DFT results

At the r2SCAN+rVV10 level, the sodium lead indium bromide NaPbIn2Br6 in R3 shows a magnetic moment per atom of 0.00 Bohr magnetons per atom.
According to r2SCAN+rVV10, IrRbH2Cl8 in P-1 has a magnetic moment per atom of 0.00 Bohr magnetons per atom.